## Sb2Te2Se (space group P-3m1)
r2SCAN+rVV10 results
energy of formation: -0.20 eV/atom

## Mg3InN3 (space group P2/m)
r2SCAN meta-GGA results
energy of formation: -0.64 eV/atom

## TaNbS4 (space group P-6m2)
vdW-DF-cx results
energy of formation: -1.13 eV/atom

## SrNi2Ge (space group P63/mmc)
r2SCAN meta-GGA results
energy of formation: -0.41 eV/atom

## NiPdO2 (space group I4122)
r2SCAN+U results
energy of formation: -0.85 eV/atom

## Mg14GeO13 (space group R-3m)
r2SCAN meta-GGA results
energy of formation: -2.74 eV/atom

## LiLaSn3Te5 (space group R3m)
r2SCAN meta-GGA results
energy of formation: -0.78 eV/atom

## MgRh3Zn2 (space group P-3m1)
DFT (PBEsol) results
energy of formation: -0.38 eV/atom

## InS (space group I4/mcm)
r2SCAN meta-GGA results
energy of formation: -0.57 eV/atom
experiment: InS (Pnnm): formation enthalpy -138.1 kJ/mol (298.15 K)

## Ag2CdSnO4 (space group C2/m)
r2SCAN meta-GGA results
energy of formation: -1.09 eV/atom

## LiNiAsO4 (space group P4_122)
r2SCAN+U results
energy of formation: -1.70 eV/atom

## WMoI4 (space group Cmc21)
r2SCAN meta-GGA results
energy of formation: -0.37 eV/atom

## NaLi2Bi (space group Fm-3m)
r2SCAN+rVV10 results
energy of formation: -0.60 eV/atom

## BeCoCr4O8 (space group F-43m)
r2SCAN+U results
energy of formation: -2.30 eV/atom

## nickel chlorate (space group P2_1/c)
r2SCAN+U results
energy of formation: -0.29 eV/atom

## KHf2Ni2BiSb2 (space group P3m1)
r2SCAN meta-GGA results
energy of formation: -0.58 eV/atom

## Ag2ZnGa (space group Pmm2)
r2SCAN+rVV10 results
energy of formation: 0.01 eV/atom

## MgZnBr4 (space group P2/m)
r2SCAN meta-GGA results
energy of formation: -1.34 eV/atom

## CoPtSn4 (space group P4/mmm)
r2SCAN meta-GGA results
energy of formation: -0.20 eV/atom

## CuSi2N3 (space group Imm2)
HSE06 hybrid DFT results
energy of formation: -0.80 eV/atom

## CaMgPd2Cu4Au2Bi2 (space group Cm)
r2SCAN meta-GGA results
energy of formation: -0.26 eV/atom

## CuHgCdInTe4 (space group I-4)
r2SCAN meta-GGA results
energy of formation: -0.37 eV/atom

## Ca2AgNi2(AsO4)3 (space group P2_1/c)
r2SCAN+U results
energy of formation: -1.86 eV/atom

## MgGe4Te5 (space group R-3m)
r2SCAN+rVV10 results
energy of formation: -0.20 eV/atom

## Cu2Mg2Hg3CdGa2Te10 (space group C2)
r2SCAN meta-GGA results
energy of formation: -0.44 eV/atom

## Ti4Al2CO (space group P-3m1)
r2SCAN meta-GGA results
energy of formation: -1.18 eV/atom

## PdPtCd2 (space group P4/mmm)
r2SCAN meta-GGA results
energy of formation: -0.43 eV/atom

## chalcopyrite zinc silicon nitride
r2SCAN meta-GGA results
energy of formation: -0.96 eV/atom

## Zr4TiTe4 (space group I4/m)
vdW-DF-cx results
energy of formation: -0.85 eV/atom

## BaLa2Si2O8 (space group C2/c)
r2SCAN meta-GGA results
energy of formation: -3.43 eV/atom

## GaAl2Si2C2N3 (space group Imm2)
r2SCAN meta-GGA results
energy of formation: -0.85 eV/atom

## YSc6Se8 (space group P6_3mc)
r2SCAN meta-GGA results
energy of formation: -1.93 eV/atom